Simulation summary

- CaAgCoAs2 [I-4m2, No. 119], -1.5% biaxial strain parallel to (001), zero out-of-plane strain: PBE mean density of states in a window of roughly ±0.4 eV centred on EF 0.669 states/eV per atom, maximum atom-resolved spin moment 1.200 μ_B, ΔE vs. the undeformed cell 4.294 meV atom⁻¹, direction-averaged in-plane stress σip (positive for tension) -2.492 GPa